Calculated properties

r2SCAN meta-GGA gives the B(Si)–Va(Si) complex in zincblende SiGe (an ordered alloy, charge -1, Cs symmetry, local vibrational mode: the 3rd highest of 3, mainly a stretch of Ge-B) (remark: another spin is lower in r2SCAN) a fractional contribution of the defect's boron atom to the kinetic energy of the mode of 0.90, a fractional contribution to the mode kinetic energy from a Ge neighbour 2.19 Å away from the B of the defect of 0.04 and an angle between ⟨111⟩ and the displacement of the defect B atom of 9 deg. r2SCAN meta-GGA predicts that the N(O)–Y(Hf) complex in m-HfO2 (charge +4, at a 3-fold site of O, C1 symmetry, local vibrational mode: the highest of 3, mainly a stretch of O-N) has a fractional contribution of the defect's nitrogen atom to the kinetic energy of the mode of 0.56 and a mode kinetic energy fraction on O at 1.25 Å from the defect's N of 0.42. r2SCAN meta-GGA predicts that the N(C)–H(i) complex in cubic diamond (C) (charge 0, C3v symmetry, local vibrational mode: the highest of 2, mainly a stretch of C-H) has a fractional contribution of the defect's hydrogen atom to the kinetic energy of the mode of 0.94, a fractional contribution to the mode kinetic energy from a C neighbour 1.04 Å away from the H of the defect of 0.06 and an angle between ⟨111⟩ and the displacement of the defect H atom of 0 deg. r2SCAN meta-GGA predicts that the N(Si)–N(i) complex in Si (charge 0, C2 symmetry, local vibrational mode: the 3rd highest of 4, shared by the defect's N and N) has a mode kinetic energy fraction on the second of the defect's two N atoms of 0.40, a fractional contribution of one of the defect's two nitrogen atoms to the kinetic energy of the mode of 0.35, a fractional contribution to the mode kinetic energy from a Si neighbour 1.77 Å away from the N of the defect of 0.10, a greater of the fractional contributions to the mode kinetic energy from the 2 Si neighbours 1.79 Å away from the N of the defect of 0.04, a fraction of the mode's kinetic energy on a Si atom 1.79 Å from the defect's N atom (smaller fraction of 2 such atoms) of 0.04 and a greater of the fractional contributions to the mode kinetic energy from the 2 Si neighbours 1.82 Å away from the N of the defect of 0.03. r2SCAN meta-GGA gives the Zr(Al)–H(i) complex in α-Al2O3 (charge 0, C3 symmetry, local vibrational mode: the 2nd highest of 2, 2-fold degenerate) a fractional contribution of the defect's hydrogen atom to the kinetic energy of the mode of 0.93. r2SCAN meta-GGA predicts that the P(Si)–H(i) complex in β-Si3N4 in No. 176 (charge -2, C1 symmetry, local vibrational mode: the 2nd highest of 2, a bend or wag of H across its bond to N) has a fractional contribution of the defect's hydrogen atom to the kinetic energy of the mode of 0.62, a mode kinetic energy fraction on N at 1.02 Å from the defect's H of 0.30 and a tilt of the defect H atom's oscillation direction away from the c-axis of 84 deg. r2SCAN meta-GGA gives the Al(In)–C(O) complex in c-In2O3 (charge +2, C1 symmetry, local vibrational mode: the 2nd highest of 7, an asymmetric O-C-O stretch) (remark: the structure may be metastable in r2SCAN) a fractional contribution of the defect's carbon atom to the kinetic energy of the mode of 0.68, a fraction of the mode's kinetic energy on an O atom 1.28 Å from the defect's C (larger fraction of 2 such atoms) of 0.16, a fraction of the mode's kinetic energy on an O atom 1.28 Å from the defect's C (smaller fraction of 2 such atoms) of 0.15 and an angle between ⟨110⟩ and the displacement of the defect C atom of 4 deg. r2SCAN meta-GGA predicts that the Al(Si)–F(i) complex in 4H-SiC (4H polytype, charge 0, Cs symmetry, local vibrational mode: the 2nd highest of 4, mostly of atoms other than the defect's F and Al, in a phonon gap) has a fractional contribution to the mode kinetic energy from a C neighbour 2.36 Å away from the Al of the defect of 0.52, a fractional contribution to the mode kinetic energy from a C neighbour 1.96 Å away from the Al of the defect of 0.11, a fractional contribution to the mode kinetic energy from a C neighbour 1.93 Å away from the Al of the defect of 0.05, a fractional contribution to the mode kinetic energy from a C neighbour 1.92 Å away from the Al of the defect of 0.05 and a fractional contribution to the mode kinetic energy from a Si neighbour 2.61 Å away from the Al of the defect of 0.02. r2SCAN meta-GGA predicts that the B(Ga)–H(i) complex in GaN (charge +1, Cs symmetry, local vibrational mode: the 4th highest of 13, a bend or wag of H across its bond to N) has a fractional contribution of the defect's hydrogen atom to the kinetic energy of the mode of 0.48, a fraction of the mode's kinetic energy on an N atom 1.52 Å from the defect's B (larger fraction of 2 such atoms) of 0.14, a fraction of the mode's kinetic energy on an N atom 1.52 Å from the defect's B (smaller fraction of 2 such atoms) of 0.13, a mode kinetic energy fraction on N at 1.01 Å from the defect's H of 0.13, a fractional contribution of the defect's boron atom to the kinetic energy of the mode of 0.06 and a tilt of the defect H atom's oscillation direction away from the c-axis of 17 deg. r2SCAN meta-GGA predicts that B on Si's site next to a vacancy of O in α-quartz SiO2 in P3221 (charge 0, C1 symmetry, local vibrational mode: the 2nd highest of 4) has a fractional contribution of the defect's boron atom to the kinetic energy of the mode of 0.54, a fraction of the mode's kinetic energy on an O atom 1.37 Å from the defect's B (larger fraction of 2 such atoms) of 0.19, a fraction of the mode's kinetic energy on an O atom 1.37 Å from the defect's B (smaller fraction of 2 such atoms) of 0.14 and a tilt of the defect B atom's oscillation direction away from the c-axis of 76 deg. r2SCAN meta-GGA predicts that a N(O) center in monoclinic ZrO2 in No. 14 (charge +4, at a 3-fold site of O, C1 symmetry, local vibrational mode: the 2nd highest of 2, an asymmetric O-N-O stretch) has a fractional contribution of the defect's nitrogen atom to the kinetic energy of the mode of 0.60, a mode kinetic energy fraction on O at 1.37 Å from the defect's N of 0.21 and a mode kinetic energy fraction on O at 1.35 Å from the defect's N of 0.14. r2SCAN meta-GGA gives interstitial F in InGaZnO4 in P2/m (Ga and Zn ordered in rows, charge -1, Cs symmetry, local vibrational mode: the 3rd highest of 3, mostly of atoms other than the defect's F) (remark: may lie within the host's longitudinal optical band) a mode kinetic energy fraction on O at 2.41 Å from the defect's F of 0.73, a kinetic energy distribution (KED) fraction for one gallium atom in the vicinity of the defect of 0.06 and a fractional contribution of the defect's fluorine atom to the kinetic energy of the mode of 0.05.